| compound | symmetry | method | lowest zone-center optical phonon frequency (negative if imaginary) [cm^-1] |
|---|---|---|---|
| LiCa2PSe | P4/mmm, tetragonal | DFT-PBEsol | -83.09 |